First-principles data

Ir5Co7 (Pmm2, No. 25), V_Ir^0 defect (site 1 of 5), calculated in a cell of 48 atoms | DFT (r2SCAN) | mean outward NN displacement Δr around the defect -0.067 Å | largest displacement magnitude among host-lattice atoms 0.101 Å
Sc5CoAg4 (110) surface (P4/mmm, No. 123), slab thickness = 9.2 Å | DFT (LDA) | electron work function 3.26 eV
Ti3AuC (Pm-3m), neutral Au interstitial, 40-atom cell, from the pure elements | DFT (LDA) (remark: doubtful: it includes the strain energy of another functional's geometry) | formation energy E_f 2.24 eV
Co2Ni8Zn (100) surface (C2/m, No. 12), slab thickness = 12.2 Å | hybrid DFT (HSE06) | calculated E_gap 0.00 eV
Na2PbI4 (Cmmm, No. 65) | PET-OMat-S (machine-learned potential) | ΔE_f -1.14 eV/atom
Mg5S4Se (100) surface (I4/mmm, No. 139), slab thickness = 5.6 Å | hybrid DFT (HSE06) | calculated E_g^dir 0.800 eV
La3GeN (P4/mbm, No. 127) | DFT (PBEsol) | average volume per atom 24.4 Å3/atom
Pt6AuIn (P4/mmm, No. 123), Ag_Pt defect (next to 4 Au and 8 Pt), 1 out of 24 | hybrid DFT (HSE06) | density of states N(E) averaged over approximately E_F ± 0.4 eV 0.608 states/eV per atom